First-principles data

* monoclinic arsenic selenide, Ir_As, 4e Wyckoff site, 3 Se neighbours, mean distance 2.43 Å: G₀W₀@r2SCAN + r2SCAN+rVV10 relaxation energies (remark: a lower state may be missing; spin-orbit coupling matters here, and is left out; less sure for a partly filled d or f shell; a charge may not be stable; not converged with the cell's size; not checked against measurements) transition level above valence band (-2/-3) 1.91 eV
* zincblende silicon carbide, Au_Si, spin magnetic moments of 2 and 1 μB in charge states -1 and -2, respectively: DFT-HSE06 (remark: the spin is unsure) transition level above valence band (-1/-2) 2.15 eV, transition level below conduction band (-1/-2) 0.07 eV